Simulation summary

Calculations on reacted SiH2 (split into SiH (on Ru) and H (on Ru)) on bare RuAl(110) (coverage 1.00 per nm²) with r2SCAN on r2SCAN+rVV10 geometries (remark: other products may be lower) yield a post-adsorption work function φ of 4.64 eV.
With r2SCAN on r2SCAN+rVV10 geometries, we obtain for reacted Mo(C6H6)2 (split into C6H6Mo (on Mo and O) and C6H6 (with no bond to the surface)) on 0.5 ML O(3-fold hollow)/Mo(110)-(2×1) (θ = 0.89 nm⁻²) (remark: other products may be lower) a post-adsorption work function φ of 3.98 eV.
Calculations on reacted SiMe3(NHSiMe3) (split into C3H10NSi (on Ta) and C3H9Si (on Ta)) on distorted, bare (100) slab of cubic TaN (θ = 0.65 nm⁻²) with r2SCAN on r2SCAN+rVV10 geometries (remark: the thin slab distorts; the surface is metastable, as it has a lower form; other products may be lower) yield a post-adsorption work function φ of 3.23 eV.
With r2SCAN on r2SCAN+rVV10 geometries, we obtain for intact adsorbed HfCp(NMe2)3 on bare Cu(111) (coverage 0.67 per nm²) a post-adsorption work function φ of 3.33 eV.
Calculations on reacted H2S (split into S (on Co) and 2 × H (on Co)) on clean (0001) surface of cobalt (θ = 1.19 nm⁻²) with r2SCAN on r2SCAN+rVV10 geometries (remark: other products may be lower) yield a post-adsorption work function φ of 5.13 eV.
With r2SCAN on r2SCAN+rVV10 geometries, we obtain for reacted hexafluorobutadiene (split into 2 × F (on Al) and C4F4 (on Al and Ni)) on clean (110) surface of NiAl (θ = 1.08 nm⁻²) (remark: other products may be lower) a post-adsorption work function φ of 5.38 eV.
With r2SCAN on r2SCAN+rVV10 geometries, we obtain for adsorbed atomic Cl on clean (111) surface of rhodium (θ = 1.01 nm⁻²) a post-adsorption work function φ of 5.13 eV.
Calculations on intact adsorbed trimethyl(pyrrolidino)silane on clean (100) surface of TiN (θ = 0.86 nm⁻²) with r2SCAN on r2SCAN+rVV10 geometries yield a post-adsorption work function φ of 2.01 eV.
With r2SCAN on r2SCAN+rVV10 geometries, we obtain for reacted MoO2Cl2 (split into ClMo (on Al), 2 × O (on Al) and Cl (on Al)) on clean (111) surface of aluminum (θ = 0.91 nm⁻²) (remark: other products may be lower) a post-adsorption work function φ of 4.94 eV.
Calculations on reacted SiMe3Cl (split into C3H9Si (on Ru) and Cl (on Ru)) on bare Ru(0001) (coverage 0.99 per nm²) with r2SCAN on r2SCAN+rVV10 geometries (remark: other products may be lower) yield a post-adsorption work function φ of 4.27 eV.
With r2SCAN on r2SCAN+rVV10 geometries, we obtain for reacted MoF6 (split into F4Mo (on Co and Si) and 2 × F (on Si)) on clean Si-Co-Si trilayer-terminated CoSi2(111) (θ = 0.91 nm⁻²) (remark: other products may be lower) a post-adsorption work function φ of 5.49 eV.
Calculations on intact adsorbed thiophene on clean (110) surface of tungsten (θ = 0.88 nm⁻²) with r2SCAN on r2SCAN+rVV10 geometries (remark: at best metastable, as a reacted form is lower) yield a post-adsorption work function φ of 4.08 eV.
Calculations on intact adsorbed O2 on clean (111) surface of iridium (θ = 0.98 nm⁻²) with r2SCAN on r2SCAN+rVV10 geometries yield a post-adsorption work function φ of 5.80 eV.
Calculations on the adsorbed product of the step Ru(dmbd)(CO)3 → C9H9O3Ru* + H* (Ru(dmbd)(CO)3 dissociates at a C-H bond of one of the diene's methyls; dmbd = 2,3-dimethylbutadiene) on clean (111) surface of platinum (θ = 0.94 nm⁻²) with r2SCAN on r2SCAN+rVV10 geometries (remark: the program warned about the relaxation's electronic state; the product may have lower forms) yield a post-adsorption work function φ of 4.70 eV.
Calculations on intact adsorbed C2H4 on clean (001) face of TiSi2 in the C54 structure (θ = 0.64 nm⁻²) with r2SCAN on r2SCAN+rVV10 geometries (remark: the thin slab distorts; the surface is metastable, as it has a lower form) yield a post-adsorption work function φ of 3.64 eV.